Calculated properties

CaSnF6 (space group R-3), (01-12) surface, against: Si
functional: band alignment (HSE06, as a correction to r²SCAN+rVV10)
barrier for electrons from silicon by HSE06 at the most stable face: 0.70 eV
barrier for holes from silicon by HSE06 at the most stable face: 6.27 eV
limiting barrier from silicon by HSE06: 0.70 eV